Simulation summary

When Y7Pt2Se2 (space group Imm2) is calculated with r2SCAN, the ρλ product along the least favorable axis is 158 ×10⁻¹⁶ Ω m².
When Ba2Ge3Si (space group Fmmm) is calculated with r2SCAN, the ρλ product along the least favorable axis is 54.2 ×10⁻¹⁶ Ω m².
We ran r2SCAN on Ir4CuAl5 (space group #123) and found that its ρλ product along the least favorable axis is 30.7 ×10⁻¹⁶ Ω m².
When MgAu6Ge2 (space group C2/m) is calculated with r2SCAN, the ρλ product along the least favorable axis is 16.1 ×10⁻¹⁶ Ω m².
We ran r2SCAN on HfNbNi2Si4 (space group #99) and found that its ρλ product along the least favorable axis is 36.5 ×10⁻¹⁶ Ω m² and its transport spin polarisation is 28 %.
We ran r2SCAN on BaPdPtAu3 (space group #187) and found that its ρλ product along the least favorable axis is 20.5 ×10⁻¹⁶ Ω m².
We ran r2SCAN on Ti4WIr3 (space group #139) and found that its ρλ product along the least favorable axis is 25.7 ×10⁻¹⁶ Ω m².
When HfPd6Zn (space group #123) is calculated with r2SCAN, the ρλ product along the least favorable axis is 15.5 ×10⁻¹⁶ Ω m².
We ran r2SCAN on SrNi6Ga4 (space group #187) and found that its ρλ product along the least favorable axis is 17.2 ×10⁻¹⁶ Ω m².
We ran r2SCAN on ScRhPdCu (space group Pmmm) and found that its ρλ product along the least favorable axis is 15.8 ×10⁻¹⁶ Ω m².
When Th2IrBr2 (space group #166) is calculated with r2SCAN+rVV10, the ρλ product along the least favorable axis is 796 ×10⁻¹⁶ Ω m².
We ran r2SCAN+rVV10 on RhBi2 (space group #58) and found that its ρλ product along the least favorable axis is 33.1 ×10⁻¹⁶ Ω m².